Simulation summary

Crystal	Symmetry	Theory	E_form [eV/atom]
YFeGe2O7	C2/m	r2SCAN+U	-2.36